First-principles data

Zr5Pb3S [P63/mcm], dilute Si solute by r²SCAN (remark: it replaces S; with a chemical potential of -3.92 eV for the replaced atom) → heat of solution from its element -1.83 eV